Computed values

the reaction Al(C2H5)3* → Al(C2H5)2* + C2H5* on Al/Ir-terminated IrAl(110) precovered with 2.9 PF3 per nm², 1.02 nm² cell by r2SCAN+rVV10//rev-vdW-DF2 (remark: the same calculation in rev-vdW-DF2 missed its lab check on clean surfaces' barriers; a bond is so stretched that an adsorbate may be little more than its pieces; an adsorbed state may be short-lived; it may split as it lands; the barrier may be far too high, as the path may not begin at the reactant's lowest pose; the saddle has no imaginary mode on a rigid slab) => activation barrier from the adsorbed reactant 0.46 eV
reaction AlH3(N(CH3)3)* → AlH2(N(CH3)3)* + H* on Al-terminated Al3Ti(110) precovered with 17.1 Al per nm², 1.4 nm² cell by RPBE//rev-vdW-DF2 (remark: the saddle has no imaginary mode on a rigid slab) => activation barrier from the adsorbed reactant 0.23 eV, energy of the transition state relative to the gas-phase reactant 0.07 eV, energy of the transition state less that on the clean surface, both relative to the gas 0.54 eV
the reaction C2H4* → CH2CH* + H* on Al-terminated NiAl(100) by r2SCAN+rVV10//rev-vdW-DF2 (remark: the same calculation in rev-vdW-DF2 missed its lab check) => activation barrier from the adsorbed reactant 1.34 eV, energy of the transition state relative to the gas-phase reactant -0.59 eV
SiH2I2* → SiHI2* + H* on Co/Si-terminated CoSi(100) with 3.2 Me-amd per nm², 1.56 nm² cell, Me-amd: N,N'-dimethylacetamidinate by rev-vdW-DF2 (remark: this method missed its lab check on clean surfaces' barriers; it may split as it lands; the layer has a lower arrangement that the search missed; the barrier may be too low, as DFT didn't follow the whole path) => activation barrier from the adsorbed reactant 0.50 eV
formation of cyclo[CCCHCH2CHCCHCH]* and H* from cyclo[CCCH2CHCCHCH2CH]* on the Pt(111) facet by r2SCAN+rVV10//rev-vdW-DF2 (remark: the same calculation in rev-vdW-DF2 missed its lab check) => activation barrier from the adsorbed reactant 1.10 eV
the reaction Ir(C2H4)2(acac)* → Ir(C2H4)2* + acac* on Ir(111) precovered with 5.6 NH per nm², 1.61 nm² cell, acac: acetylacetonate by RPBE//rev-vdW-DF2 (remark: the layer has a lower arrangement that the search missed; the search may have missed a lower arrangement of the layer; the reactant is unbound in this method, so this means little) => activation barrier from the adsorbed reactant 0.31 eV
reaction tmm* → CH2CCH2* + CH2* on Hf/N-terminated HfN(100), tmm: trimethylenemethane by r2SCAN+rVV10//rev-vdW-DF2 (remark: the same calculation in rev-vdW-DF2 missed its lab check) => activation barrier from the adsorbed reactant 1.99 eV
CHNH2* → CNH2* + H* on the Al-terminated Ni2Al3(10-11) surface by r2SCAN+rVV10//rev-vdW-DF2 (remark: the same calculation in rev-vdW-DF2 missed its lab check) => activation barrier from the adsorbed reactant 1.43 eV
elementary reaction SiH3Cl* → SiH3* + Cl* on Si-terminated WSi2(112) (tetragonal phase) at a preadsorbed Si coverage of 14.5 nm⁻², 1.24 nm² cell by optB88-vdW//rev-vdW-DF2 (remark: the same calculation in rev-vdW-DF2 missed its lab check on clean surfaces' barriers; the surface itself rearranges; the layer rearranges into a lower form than its reference; an adsorbed state may be short-lived; the search may have missed a lower arrangement of the layer) => activation barrier from the adsorbed reactant 0.59 eV
reaction SiH3CH3* → CH3* + SiH3* on Si-terminated MnP-type RhSi(011) (axes b < a < c) precovered with 20.2 Rh per nm², 1.58 nm² cell by r2SCAN+rVV10//rev-vdW-DF2 (remark: the same calculation in rev-vdW-DF2 missed its lab check on clean surfaces' barriers; it may split as it lands; the path may rise further; only an estimate, as no saddle converged; further bonds break past the saddle) => activation barrier from the adsorbed reactant 0.01 eV
the reaction Ru(cymene)(chd)* → Ru(cyclo[C(C(CH3)2)CHCHC(CH3)CHCH])(chd)* + H* on Ru(0001) precovered with 5.7 CO per nm², 1.59 nm² cell, chd: 1,3-cyclohexadiene, cymene: p-cymene by r2SCAN+rVV10//rev-vdW-DF2 (remark: the same calculation in rev-vdW-DF2 missed its lab check on clean surfaces' barriers) => activation barrier from the adsorbed reactant 0.55 eV, energy of the transition state less that on the clean surface, both relative to the gas 0.07 eV
CH3CHC* → CH2CHC* + H* on Rh(100) by rev-vdW-DF2 (remark: this method missed its lab check) => activation barrier from the adsorbed reactant 0.53 eV
elementary reaction MoCl4* → MoCl3* + Cl* on Si-terminated MoSi2(112) (tetragonal phase) at a preadsorbed Si coverage of 16.9 nm⁻², 1.24 nm² cell by RPBE//rev-vdW-DF2 (remark: the surface itself rearranges; the layer rearranges into a lower form than its reference; the layer has a lower arrangement that the search missed; counts from the reactant's rearranged layer; the barrier may be too low, as DFT didn't follow the whole path) => activation barrier from the adsorbed reactant 0.16 eV
HCOOH* → CHOH* + O* on Mo(321) precovered with 9.0 CO/nm², 1.11 nm² cell by r2SCAN+rVV10//rev-vdW-DF2 (remark: the same calculation in rev-vdW-DF2 missed its lab check on clean surfaces' barriers; the surface itself rearranges; the layer has a lower arrangement that the search missed; the barrier may be too high, as the path starts above the reactants' lowest state; the layer rearranges into a higher form than its reference, and a lower one may exist; the search may have missed a lower arrangement of the layer) => activation barrier from the adsorbed reactant 0.72 eV
the reaction NH3* → NH2* + H* on Si-terminated Mo5Si3(110) by RPBE//rev-vdW-DF2 => activation barrier from the adsorbed reactant 0.99 eV, energy of the transition state relative to the gas-phase reactant 0.55 eV
reaction AlI3* → AlI2* + I* on Al/Sc-terminated Al3Sc(111) precovered with 2.5 (MeCp) per nm², 2.03 nm² cell by rev-vdW-DF2 (remark: this method missed its lab check on clean surfaces' barriers; the surface itself rearranges; it may split as it lands; may include a further rebuilding of the surface) => activation barrier from the adsorbed reactant 0.08 eV
the reaction Ru(acac)* → Ru(CH3C(O)CHC(CH2)O)* + H* on Al/Ru-terminated RuAl(110), acac: acetylacetonate by optB88-vdW//rev-vdW-DF2 (remark: the same calculation in rev-vdW-DF2 missed its lab check) => activation barrier from the adsorbed reactant 0.36 eV
the reaction Co(CO)2(NO)* → Co(CO)2* + NO* on Co/Si-terminated CoSi2(110) by r2SCAN+rVV10//rev-vdW-DF2 (remark: the same calculation in rev-vdW-DF2 missed its lab check) => activation barrier from the adsorbed reactant 0.72 eV
the reaction CH2CH* → C2H2* + H* on Si-terminated ZrSi2(021) (axes c < a < b) by rev-vdW-DF2 (remark: this method missed its lab check) => activation barrier from the adsorbed reactant 0.87 eV
the reaction Al(CH3CH(CH2)CH3)3* → Al(CH3CH(CH2)CH3)2* + CH3CH(CH2)CH3* on Al-terminated θ-CuAl2(001) precovered with 2.7 (Cp) per nm², 1.83 nm² cell by RPBE//rev-vdW-DF2 (remark: the barrier may be too high, as the path starts above the reactants' lowest state; a lower path, on which other bonds change too, may exist; the reactant is unbound in this method, so this means little) => activation barrier from the adsorbed reactant 2.23 eV
step cyclo[CH(CH3)CH2N(CH3)2SiHO]* → SiHOCH(CH2N(CH3)2)(CH3)* on the Ni(111) slab by r2SCAN+rVV10//rev-vdW-DF2 (remark: the same calculation in rev-vdW-DF2 missed its lab check; only an estimate, as no saddle converged) => activation barrier from the adsorbed reactant 0.40 eV
surface reaction SiHI3_ads → SiHI2_ads + I_ads on C54-type TiSi2(131) terminated by both Si and Ti atoms (axis convention a < b < c) by r2SCAN+rVV10//rev-vdW-DF2 (remark: the same calculation in rev-vdW-DF2 missed its lab check; it probably has a faster way to split; further bonds break past the saddle) => activation barrier from the adsorbed reactant 0.06 eV, energy of the transition state relative to the gas-phase reactant -2.77 eV
the reaction Si3H8* → SiH3SiH2SiH2* + H* on Si-terminated Mo3Si(110) precovered with 8.9 Cl per nm², 1.35 nm² cell by r2SCAN+rVV10//rev-vdW-DF2 (remark: the same calculation in rev-vdW-DF2 missed its lab check on clean surfaces' barriers; the barrier may be too high, as the path starts above the reactants' lowest state; the saddle has no imaginary mode on a rigid slab; the layer rearranges into a higher form than its reference, and a lower one may exist; the barrier may be too low, as DFT didn't follow the whole path) => activation barrier from the adsorbed reactant 1.66 eV, energy of the transition state relative to the gas-phase reactant 1.20 eV
reaction AlH3(N(CH3)3)* → AlH2(N(CH3)3)* + H* on Al-terminated Al3Ta(110) precovered with 7.2 CH3 per nm², 1.4 nm² cell by r2SCAN+rVV10//rev-vdW-DF2 (remark: the same calculation in rev-vdW-DF2 missed its lab check on clean surfaces' barriers; an adsorbed state may be short-lived; the layer has a lower arrangement that the search missed; only an estimate, as no saddle converged) => activation barrier from the adsorbed reactant 0.10 eV
the reaction Al(CH3O)(CH3)2* → Al(CH3)2* + CH3O* on Al-terminated D023-ZrAl3(110) by optB88-vdW//rev-vdW-DF2 (remark: the same calculation in rev-vdW-DF2 missed its lab check) => activation barrier from the adsorbed reactant 0.56 eV, energy of the transition state relative to the gas-phase reactant -1.38 eV
the reaction SiH3SiHSiH3* → SiH3SiH* + SiH3* on Sc/Si-terminated ScSi(010) (axes c < a < b) by optB88-vdW//rev-vdW-DF2 (remark: the same calculation in rev-vdW-DF2 missed its lab check) => activation barrier from the adsorbed reactant 0.42 eV
surface reaction SiH3Cl_ad → SiH3_ad + Cl_ad on Si-terminated TaSi2(10-12) in the presence of 7.9 coadsorbed Br per nm², 1.53 nm² cell by r2SCAN+rVV10//rev-vdW-DF2 (remark: the same calculation in rev-vdW-DF2 missed its lab check on clean surfaces' barriers; the surface itself rearranges; an adsorbed state may be short-lived; the layer has a lower arrangement that the search missed; the layer rearranges into a higher form than its reference, and a lower one may exist; may include a further rebuilding of the surface) => activation barrier from the adsorbed reactant 2.03 eV
reaction SiH3N(CH3)2* → N(CH3)2* + SiH3* on Ni/Si-terminated NiSi(111) precovered with 3.5 N(CH3)2 per nm², 1.16 nm² cell by rev-vdW-DF2 (remark: this method missed its lab check on clean surfaces' barriers; an adsorbed state may be short-lived; the barrier may be far too high, as the path may not begin at the reactant's lowest pose; the layer rearranges into a higher form than its reference, and a lower one may exist; getting through the layer probably has a higher barrier) => activation barrier from the adsorbed reactant 0.75 eV
bond-breaking step that turns adsorbed HCHO into adsorbed HCO plus hydrogen adatom on Si/Ti-terminated Ti5Si3(0001) by rev-vdW-DF2 (remark: this method missed its lab check; the program warned about an electronic state) => activation barrier from the adsorbed reactant 0.79 eV, energy of the transition state relative to the gas-phase reactant -2.37 eV
reaction Ni(CH2CHCH2)(Cp)* → Ni(CH2CHCH)(Cp)* + H* on Ni-terminated δ-Ni2Si(100) (axes b < a < c) precovered with 3.8 Cl per nm², 1.05 nm² cell by rev-vdW-DF2 (remark: this method missed its lab check on clean surfaces' barriers; the layer rearranges into a higher form than its reference, and a lower one may exist; the barrier may be too high, as the path starts above the reactants' lowest state) => activation barrier from the adsorbed reactant 0.52 eV